First-principles data

| Crystal | Space group | Method | Result |
|---|---|---|---|
| InGaRhS$_{4}$ | Imma | r²SCAN | permittivity at 633 nm (ε1) 6.7; permittivity at 633 nm (ε2) 3.5 |
| CdRhNpO6 | P-31c | r²SCAN | hole mass (in the ab plane) 1.6 m_e; hole mass (along c) 2.1 m_e |